Simulation summary

[r²SCAN+rVV10] silanol-terminated alpha-cristobalite SiO2 (101) surface, 4.9 OH nm⁻², all single silanols, etch step (*O)3Si(OH) + HCl(g) + H2O(g) → (*O)3SiCl + H2O(g) + H2O(g) (HCl replacing OH, with H2O as the proton's relay), surface unit cell of 1.63 nm² (remark: not checked against measurements; a proton is already shared or passed in the adsorbed state): co-adsorption energy of both molecules before reaction (negative if bound) = -1.40 eV